First-principles data

[TASK] SnTiBr6 (C2/m) (remark: doubtful): hole mass (harmonic mean over directions) = 0.333 m_e
[DFT (LDA)] MgBi2Te4 (R-3m): hole mass (harmonic mean over directions) = 0.329 m_e